Calculated properties

Within PBEsol, the densely packed, square-faceted A step on the (111) facet of aluminium (space group #225) (one atomic layer in height, derived from (223) without reconstruction, steps separated by terraces of width 11.5 Å) is found to have a step relaxation energy per period (unrelaxed minus relaxed) of 31 meV, a broken-bond count per step-edge repeat length (terrace contribution subtracted, neighbour cut-off 3.41 Å) of 2, a period along the step edge of 2.84 Å and a height difference between adjacent terraces of 2.32 Å.

The B step edge (close-packed, triangular microfacet) on the (111) face of elemental rhodium (space group #225) (one atomic layer in height, derived from (775) without reconstruction, steps separated by terraces of width 14.6 Å) was studied in PBEsol, where its step relaxation energy per period (unrelaxed minus relaxed) equals 86 meV, its broken-bond count per step-edge repeat length (terrace contribution subtracted, neighbour cut-off 3.20 Å) equals 2, its period along the step edge equals 2.67 Å and its height difference between adjacent terraces equals 2.18 Å.

The [010]-oriented step edge on the (100) face of molybdenum (space group #229) (one atomic layer in height, derived from (701) without reconstruction, steps separated by terraces of width 10.9 Å) was studied in PBEsol, where its step relaxation energy per period (unrelaxed minus relaxed) equals 68 meV, its broken-bond count per step-edge repeat length (terrace contribution subtracted, neighbour cut-off 3.25 Å) equals 1, its period along the step edge equals 3.13 Å and its height difference between adjacent terraces equals 1.56 Å.

Within PBEsol, the densely packed, square-faceted A step on the (111) facet of copper (space group #225) (one atomic layer in height, derived from (557) without reconstruction, steps separated by terraces of width 12.4 Å) is found to have a step relaxation energy per period (unrelaxed minus relaxed) of 52 meV, a broken-bond count per step-edge repeat length (terrace contribution subtracted, neighbour cut-off 3.03 Å) of 2, a period along the step edge of 2.52 Å and a height difference between adjacent terraces of 2.06 Å.

Within PBEsol, the [11̄1]-oriented step edge on the (110) face of moly disilicide (C11b structure, unreconstructed, one layer high, from the vicinal (4 3 -1) surface with terraces 13.7 Å wide, third lowest-energy edge termination in PBEsol at midway chemical potentials, whose least coordinated atom is Mo with 5 neighbours, with 1 fewer Si atom per period than the crystal and its terraces would have) is found to have a step relaxation energy per period (unrelaxed minus relaxed) of 195 meV, a broken-bond count per step-edge repeat length (terrace contribution subtracted, neighbour cut-off 3.13 Å) of 4, a period along the step edge of 4.52 Å and a height difference between adjacent terraces of 2.26 Å.

The open step along [1-100] on the (0001) surface of Co (space group P63/mmc) (unreconstructed, one layer high, from the vicinal (11-24) surface with terraces 2.5 Å wide, mean of two alternating steps) was studied in PBEsol, where its step relaxation energy per period (unrelaxed minus relaxed) equals 58 meV, its broken-bond count per step-edge repeat length (terrace contribution subtracted, neighbour cut-off 2.92 Å) equals 4, its period along the step edge equals 4.25 Å and its height difference between adjacent terraces equals 1.98 Å.

The [11̄00]-oriented open step edge on the (0001) face of elemental ruthenium (space group #194) (average of the two alternating single-layer steps on the unreconstructed stepped (112̄6) surface with 4.0 Å wide terraces) was studied in PBEsol, where its step relaxation energy per period (unrelaxed minus relaxed) equals 188 meV, its broken-bond count per step-edge repeat length (terrace contribution subtracted, neighbour cut-off 3.15 Å) equals 4, its period along the step edge equals 4.65 Å and its height difference between adjacent terraces equals 2.12 Å.

Within PBEsol, the open step along [11-2] on the N-ended (111) surface of TiN (space group Fm-3m) (unreconstructed, one layer high, from the vicinal (375) surface with terraces 7.4 Å wide, lowest-energy edge termination in PBEsol at midway chemical potentials, whose least coordinated atom is N with 3 neighbours, with 1 fewer N atom per period than the crystal and its terraces would have) is found to have a step relaxation energy per period (unrelaxed minus relaxed) of -2404 meV, a broken-bond count per step-edge repeat length (terrace contribution subtracted, neighbour cut-off 2.53 Å) of 0.0, a period along the step edge of 5.16 Å and a height difference between adjacent terraces of 2.43 Å.

Within PBEsol, the densely packed, square-faceted A step on the (111) facet of nickel disilicide (fluorite structure, unreconstructed, terraces terminated by a complete Si-Ni-Si trilayer, single-layer step, from vicinal (335) with terrace width 12.1 Å, third most stable edge termination in PBEsol at mid-range chemical potentials, lowest-coordinated atom 4-fold Ni, Si deficit of 1 per period relative to bulk plus terraces) is found to have a step relaxation energy per period (unrelaxed minus relaxed) of 192 meV, a broken-bond count per step-edge repeat length (terrace contribution subtracted, neighbour cut-off 2.80 Å) of 2.67, a period along the step edge of 3.81 Å and a height difference between adjacent terraces of 3.11 Å.

Within PBEsol, the [11̄0]-oriented step edge on the (110) face of tungsten silicide (C11b structure, unreconstructed, one layer high, from the vicinal (2 2 -1) surface with terraces 15.6 Å wide, third lowest-energy edge termination in PBEsol at midway chemical potentials, whose least coordinated atom is W with 5 neighbours, with 1 fewer Si atom per period than the crystal and its terraces would have) is found to have a step relaxation energy per period (unrelaxed minus relaxed) of 232 meV, a broken-bond count per step-edge repeat length (terrace contribution subtracted, neighbour cut-off 3.13 Å) of 4, a period along the step edge of 4.53 Å and a height difference between adjacent terraces of 2.27 Å.

The [11̄0]-oriented step edge on the (110) face of ruthenium monoaluminide (space group #221) (one-layer step without reconstruction, taken from a (2 2 1̄) vicinal with 6.0 Å terraces, most stable PBEsol edge at the centre of the chemical potential window, lowest coordination at Al (CN 7), 0.5 more Al per period along the step than bulk and terraces account for) was studied in PBEsol, where its step relaxation energy per period (unrelaxed minus relaxed) equals 84 meV, its broken-bond count per step-edge repeat length (terrace contribution subtracted, neighbour cut-off 3.09 Å) equals 4, its period along the step edge equals 4.21 Å and its height difference between adjacent terraces equals 2.11 Å.

The B step edge (close-packed, triangular microfacet) on the (111) face of scandium trialuminide (L12 structure, unreconstructed, one layer high, from the vicinal (221) surface with terraces 8.3 Å wide, lowest-energy edge termination in PBEsol at midway chemical potentials, whose least coordinated atom is Sc with 7 neighbours, with 0.33 more Sc atoms per period than the crystal and its terraces would have) was studied in PBEsol, where its step relaxation energy per period (unrelaxed minus relaxed) equals -11 meV, its broken-bond count per step-edge repeat length (terrace contribution subtracted, neighbour cut-off 3.46 Å) equals 4, its period along the step edge equals 5.76 Å and its height difference between adjacent terraces equals 2.35 Å.

A step running parallel to [011] on Al-terminated (100) terraces of nickel monoaluminide (space group #221) (step of single-layer height, not reconstructed, (5 1̄ 1) vicinal model, terrace width = 10.1 Å, energetically preferred edge termination (PBEsol, midpoint chemical potentials), lowest edge coordination number 7 at Al, step excess ΔN_Al = −1 per period with respect to bulk and terraces) was studied in PBEsol, where its step relaxation energy per period (unrelaxed minus relaxed) equals 188 meV, its broken-bond count per step-edge repeat length (terrace contribution subtracted, neighbour cut-off 2.98 Å) equals 4, its period along the step edge equals 4.05 Å and its height difference between adjacent terraces equals 2.86 Å.

Within PBEsol, the [112̄]-oriented open step edge on the (111) face of cobalt disilicide (cubic fluorite, unreconstructed, terrace termination: full Si-Co-Si layer, step height: one layer, vicinal plane: (153), terrace width: 5.6 Å, edge: lowest in PBEsol energy at midpoint μ, least coordinated edge atom: Si (CN 5), Si excess over bulk and terraces: 1 per period) is found to have a step relaxation energy per period (unrelaxed minus relaxed) of 132 meV, a broken-bond count per step-edge repeat length (terrace contribution subtracted, neighbour cut-off 2.76 Å) of 4, a period along the step edge of 6.51 Å and a height difference between adjacent terraces of 3.07 Å.